Simulation summary

Sn₄Si₃C (P3m1, trigonal)
functional: HSE06 hybrid DFT
computed electronic band gap: 0.00 eV

Ti₆Zn₂C (P6̄2m, hexagonal)
functional: r²SCAN+SOC
mean atomic volume: 14.7 A^3/atom

AuSbS2 (Pm)
functional: rev-vdW-DF2
shear modulus (VRH average): 8.90 GPa
Young's modulus E in the Hill approximation: 23.27 GPa
ν_VRH: 0.307

Ga4AlN4As (I-4m2), at 5 GPa
functional: r2SCAN meta-GGA
volumetric change: -2.951 %

CrAlS₃ (Cmc2₁, orthorhombic)
functional: r²SCAN+rVV10
ρ: 3.014 g/cc
average nearest-neighbour interatomic distance: 2.267 Å
unit cell dimension a: 3.596 Å
b-axis lattice constant: 18.40 Å
unit-cell parameter c: 5.832 Å
mean radius of the first coordination shell around the sulfur site: 2.360 Å

Rb₂TiBr₄Cl₂ (I4/mmm, tetragonal)
functional: r2SCAN meta-GGA
ΔE_f: -1.93 eV per atom

cubic gallium arsenide
functional: r2SCAN meta-GGA
incompressibility: 73 GPa
lab value: bulk modulus = 74.9 GPa (300 K)

KNaSe₆At₂ (R3, rhombohedral)
functional: HSE06 hybrid DFT
ΔE_f: -0.37 eV per atom

SnSi6C2Ge5 (R3m)
functional: GGA-PBEsol
ΔE_f: 0.27 eV per atom

ScY₃Ga₂N₆ (P3m1, trigonal)
functional: HSE06 hybrid DFT
frequency of the lowest Γ-point optical mode (negative values denote imaginary frequencies): 57.36 cm^-1

ScInS₂ (R3̄m, rhombohedral), biaxial ε_∥ = -0.5%, (0001) plane
functional: r2SCAN meta-GGA
mean atomic volume: 22.6 A^3/atom

InAl4SbAs4 (Imm2), +0.5% biaxial strain in the (001) plane
functional: PET-OMat-S (machine-learned potential)
elastic strain energy: 0.352 meV/atom
average in-plane stress (tensile positive): 0.434 GPa

VGe (P2₁3, cubic)
functional: GGA-PBEsol
density of states within about 0.4 eV of the Fermi energy: 0.642 states/eV per atom

Ru₂RhNi (P2/m, monoclinic)
functional: r2SCAN meta-GGA
average electron speed at the Fermi level: 3.679 10⁵ m/s
free-carrier plasma energy averaged over all directions: 7.503 eV
(ρλ)_avg over directions: 4.617 10⁻¹⁶ Ω m²

TaNb₃N₄O₄ (P1, triclinic)
functional: GGA-PBEsol
total (electronic + ionic) dielectric constant: 29.7

Mg₃HgO₄ (P3m1, trigonal)
functional: GGA-PBEsol
frequency of the lowest Γ-point optical mode (negative values denote imaginary frequencies): 25.74 cm^-1
directionally averaged lattice thermal conductivity κ_L at 300 K: 6.773 W m-1 K-1
lattice contribution to the thermal conductivity normal to the c axis at 300 K: 9.864 W m-1 K-1
κ_L along the c axis at 300 K: 0.592 W m-1 K-1
mean κ_lat of the monoisotopic crystal at T = 300 K: 6.967 W m-1 K-1

B₇P₃As₂Sb₂ (R3m, rhombohedral)
functional: GGA-PBEsol
second-order elastic constant C44: 107.4 GPa
ν_VRH: 0.161
empirical Vickers hardness estimate: 18.12 GPa
polycrystalline P-wave velocity: 7.856 km s⁻¹
polycrystalline transverse sound velocity: 4.995 km s⁻¹
θ_D^el: 680.7 K

Sc2Ir3Ga (R-3m), on the lattice of Y2Ir3Ga
functional: HSE06 hybrid DFT
density of states within about 0.2 eV of the Fermi energy: 0.509 states/eV per atom

Ti3Ag (Pm-3n), -2% biaxial strain in the (001) plane
functional: r2SCAN meta-GGA
ρ: 6.403 g/cc
average nearest-neighbour interatomic distance: 2.592 Å
shortest Ti nearest-neighbour distance: 2.483 Å
longest Ti–X distance (X = first-shell neighbor): 3.152 Å
strain perpendicular to the (001) plane: 1.453 %

HfZr₂Ni (P4/mmm, tetragonal)
functional: HSE06 hybrid DFT
incompressibility: 119 GPa

Y₄HfZrZn₆ (C2/m, monoclinic)
functional: DFT-LDA
density of states within about 0.4 eV of the Fermi energy: 0.930 states/eV per atom

bismuth ferrite (R3̄c, rhombohedral)
functional: HSE06 hybrid DFT
computed electronic band gap: 2.13 eV

Ru₃As₇P₅ (P1, triclinic)
functional: rev-vdW-DF2
computed minimum vertical band gap: 0.962 eV

Ta₂Ti₃C₂N₃ (P3m1, trigonal), with the lattice vectors of Ta₂Mo₃C₂N₃
functional: PBEsol+DMFT
maximum PM-phase persistent d-shell moment: 0.231 Bohr magnetons
largest equal-time local magnetic moment of any d shell: 1.456 Bohr magnetons
ratio of the quasiparticle effective mass to the band mass: 1.176